Calculated properties

When a neutral vacant germanium site in AuLa2Ge (P21/m) (vs. pure elements, 32 atoms/cell) is calculated with PET-OMat-S (machine-learned potential), the formation energy E_f is 2.1 eV.
We ran SevenNet-l3i5 (machine-learned potential) on barium platinate (P63mc) and found that its bulk modulus is 62 GPa.
We ran OFR2 on spinel nickel germanate and found that its highest spin magnetic moment among all atomic sites is 1.590 μB. Measurements on it find an ordered moment of 2.2 μB (cubic, for Ni, 4.2 K).
When orthorhombic-I zirconium dioxide is calculated with r²SCAN+rVV10 (remark: doubtful: it includes the strain energy of another functional's geometry), the formation energy is -3.8 eV per atom. In the lab, ZrO2 (baddeleyite, P21/c) shows a formation enthalpy of -1100.6 kJ/mol (298 K).